Calculated properties

At the r2SCAN meta-GGA level, Mn2FeOs2Ir [P4/mmm] shows a density of 15.40 g/cm³, an energy above competing phases of 71 meV/atom, a cohesive energy of 5.88 eV/atom and a states at Fermi level of 0.57 per eV per atom.
At the r2SCAN meta-GGA level, CaY12Zr2TcO24 [R-3] shows a density of 5.07 g/cm³, an energy above competing phases of 90 meV/atom and a cohesive energy of 7.05 eV/atom.